Calculated properties

TASK run on an O vacancy with added SH near the interface of amorphous SiO2 on amorphous InGaZnO4, 0.8 Å into the amorphous InGaZnO4 from interface 1 (remark: one site in one model; the glass itself may hold the carrier; the passivant doesn't stay bonded at the defect; includes a wider rearrangement of the stack; an unsure charge correction; the same calculation in HSE06 missed its lab check) finished: transition level above valence band of amorphous InGaZnO4 (+6/+5) = 0.62 eV, transition level above valence band of amorphous InGaZnO4 (+5/+1) = 0.95 eV